Computed values

Ba3Ge2O7 in #5 | r2SCAN | computed E_gap: 4.47 eV
Ra2FeGeO6 in #4 | r2SCAN | maximum local moment m_max: 2.73 Bohr magnetons | μ0M: 0.00 T | E(lowest non-FM order) − E(FM): -26 meV per magnetic atom
Nb2VGeB4 in P-6m2 | r2SCAN | net magnetization: 0.00 μ_B/atom
LuWB4 in #65 | r2SCAN | formation energy from the elements: -0.63 eV per atom
Eu2PI2 in P-3m1 | PBE | formation energy from the elements: -1.47 eV per atom
TaBr2F2 in #7 | r2SCAN+rVV10 | calculated density: 5.12 g/cm^3 | energy relative to the most stable decomposition products: 205 meV per atom | atomization energy per atom: 4.63 eV per atom
FeCo2P in #82 | r2SCAN | volume per atom: 11.0 A^3/atom
CaAl2S4 in I-4 | r2SCAN+rVV10 | formation energy from the elements: -1.59 eV per atom
CrSi2O6 in #5 | r2SCAN+U | computed smallest valence-to-conduction band separation at the same k-point: 1.31 eV
Sm3Fe4ThO12 in #6 | HSE06 | calculated density: 7.80 g/cm^3 | energy relative to the most stable decomposition products: 150 meV per atom
ordered Hf0.5Zr0.5Se2 in #10 | r2SCAN+rVV10 | calculated density: 6.38 g/cm^3 | energy relative to the most stable decomposition products: 1 meV per atom | atomization energy per atom: 5.47 eV per atom
LiSc2AlSn2 in #71 | r2SCAN | volume per atom: 21.1 A^3/atom